Computed values

Compound; Space group; Theory; Remark; Net magnetic moment [μB/atom]
Ni2Au; P-3; r²SCAN; the magnetic order is undecided; 0.5
ordered Ba₀.₅Ca₀.₅SnSb₂; P2₁/m; r²SCAN; -; 0.0